DFT results

Al₃Co₂Ru (space group P4/mmm)
functional: DFT (PBEsol)
cell volume per atom: 12 A^3/atom